Calculated properties

| Formula | Symmetry | Method | Volume [Å³/atom] |
|---|---|---|---|
| ordered Mg0.5Cd0.5Se | P4/mmm, no. 123 | DFT (PBEsol) | 21 |